Simulation summary

Ti<sub>2</sub>Te (001) [I4/mmm, tetragonal], 13.1 Å film
functional: PBEsol
density of states within about 0.2 eV of the Fermi level: 1.332 states/eV per atom